Simulation summary

Crystal, Symmetry, Method, Crystal binding energy relative to isolated atoms [eV atom⁻¹], experimental value
CuAgSi₂N₂O₂, "Pm, no. 6", AFQMC, 5.243, -
cubic germanium telluride, -, AFQMC, 3.110, GeTe (R3m): cohesive energy 589 kJ/mol (heats of formation)